Simulation summary

Q: What does r2SCAN give for As substituting for Si at the Σ5 (001) twist grain boundary in diamond-cubic Si (most stable site, charge +1, one solute atom per 1.48 nm²) (remark: no finite-size charge correction)?
A: The d_min(As-Si) at the As solute is 2.34 Å and the arsenic solute atomic volume from Voronoi analysis is 20.2 Å3.